Computed values

Task: estimate the r²SCAN with independent particles and HSE06's gap, at 150 nm result for cesium hexafluoroarsenate [R$\bar{3}$, no. 148] (gap: HSE06, wavelength: 150, thickness: 500).
Answer: refractive index at 150 nm, if that lies below the direct gap 1.60 and birefringence at 150 nm, if that lies below the direct gap 0.002